- reaction Rh(C2H4)2(acac)* → Rh(C2H4)2* + acac* on Rh(111) precovered with 10.2 Si per nm², 1.57 nm² cell, acac: acetylacetonate: RPBE//rev-vdW-DF2 (remark: the saddle has no imaginary mode on a rigid slab; the surface itself rearranges; the clean surface's value is doubtful; the top lies below the separated reactants or products) transition-state energy relative to that on the clean surface, both referenced to the gas phase -2.40 eV
- reaction Ir(C2H4)2(Cp)* → Ir(C2H4)(Cp)* + C2H4* on Ir(211) precovered with 7.7 CO per nm², supercell area of 1.82 nm²: RPBE//rev-vdW-DF2 (remark: the clean surface was searched harder than the layer; it binds differently on the clean surface; the clean surface's value is doubtful) transition-state energy relative to that on the clean surface, both referenced to the gas phase 4.05 eV
- reaction Ru(hfac)2(CO)2* → Ru(hfac)(CO)2* + hfac* on Ru(0001) precovered with 5.0 O per nm², 1.59 nm² cell, hfac: hexafluoroacetylacetonate: r²SCAN+rVV10//rev-vdW-DF2 (remark: the same calculation in rev-vdW-DF2 missed its lab check on clean surfaces' barriers; the barrier may be too high, as the path starts above the reactants' lowest state; the clean surface was searched harder than the layer; DFT didn't follow the whole path; the clean surface's value is doubtful; it binds differently on the clean surface) transition-state energy relative to that on the clean surface, both referenced to the gas phase 1.18 eV
- reaction H2O* → OH* + H* on Mo(110) with 1.1 toluene per nm² preadsorbed, supercell area of 1.75 nm²: r²SCAN+rVV10//rev-vdW-DF2 (remark: the same calculation in rev-vdW-DF2 missed its lab check on clean surfaces' barriers; the clean surface's cell may differ in width) transition-state energy relative to that on the clean surface, both referenced to the gas phase 0.08 eV